First-principles data

## C8 Mo1 Nb1 Si2 Ti4 in Pm, monoclinic
HSE06 results
computed band gap: 0.00 eV

## Bi1 Na1 O6 Ru1 Sb1 in R3, rhombohedral, (0001) plane strained biaxially by +2.4%
HSE06 results
computed band gap: 0.00 eV

## Hg1 Mg2 S1 Se2 in Cmc21, orthorhombic
HSE06 results
computed band gap: 2.58 eV

## VS2 (vanadium disulfide) in P-6m2, hexagonal, at the lattice parameters of MoS2
HSE06+D3(BJ) results
remark: doubtful
computed band gap: 0.82 eV

## BaGe4O9 in P321, +1.6% biaxial strain in the (11-20) plane
HSE06 results
computed band gap: 5.12 eV

## Nb1 O2 P1 Sr1 in P4/mmm, tetragonal
HSE06 results
computed band gap: 0.00 eV

## Pt-Ag-Cu compound Pt3AgCu4 in Pmm2, orthorhombic, ε_[010] = -1%, uniaxial
HSE06 results
computed band gap: 0.00 eV

## Ba2ScBiO6 (barium scandium bismuth oxide) in P4/mmm, tetragonal, ordered, space group P4/mmm, 67% unlike pairs
HSE06 results
computed band gap: 2.09 eV

## BAlN2 in Pca21, -1.5% biaxial strain in the (001) plane
TPSS results
computed band gap: 4.74 eV

## As2 Ba1 O11 Ta2 in R-3m, rhombohedral, under +3% shear between [1-100] and [11-20]
HSE06 results
computed band gap: 4.28 eV

## Hf2TaSe6 (hafnium tantalum selenide) in R-3, rhombohedral, (0001) plane strained biaxially by +1.6%
r2SCAN+D3(BJ) results
computed band gap: 0.00 eV

## Ge2 K2 O7 Pb1 Sr1 in P3, trigonal
HSE06 results
computed band gap: 4.77 eV

## C8H12S4 in P-1, triclinic
LDA results
computed band gap: 1.46 eV

## Hg1 Mg1 P4 Si2 in I-4, tetragonal
HSE06 results
computed band gap: 2.17 eV

## Ba4Sn3Ge9 in Cm, +0.8% uniaxial strain along [001]
HSE06 results
computed band gap: 0.00 eV

## InB2As3 in P63mc
r2SCAN results
computed band gap: 0.00 eV

## spinel ZnGa2O4 in Fd-3m
evGW0@r2SCAN results
computed band gap: 4.93 eV

## C16H10ZnN4S4 in C2, monoclinic
DD-r2SCANH results
computed band gap: 4.77 eV

## RbGdTe2 (rubidium gadolinium telluride) in R-3m, rhombohedral
HSE06 results
computed band gap: 1.70 eV

## As3 Ga1 In3 P1 in P3m1, trigonal, +1.5% (0001) biaxial strain, out-of-plane dimension fixed
rMS-RPBEl results
computed band gap: 0.00 eV

## pyrite-type GeN2 in Pa-3, cubic, (001) plane strained biaxially by +0.5%
QSGW results
computed band gap: 4.56 eV

## Ni-Zn compound NiZn7 in Fm-3m, cubic, (111) plane strained biaxially by -2.4%
LDA results
computed band gap: 0.00 eV

## Se4 Ta1 Te2 Ti2 in P3m1, trigonal, at the lattice parameters of TaMo2Se4Te2
SCAN+rVV10 results
remark: doubtful: the cell isn't fully relaxed
computed band gap: 0.00 eV

## ScV2B6 (scandium vanadium boride) in P6/mmm, hexagonal, ordered, space group P6/mmm, 42% unlike pairs
HSEsol results
computed band gap: 0.00 eV